Formula  Space group  Method  Mean atomic volume [Å3/atom]
NbMo5  Cmmm  DFT-r2SCAN  16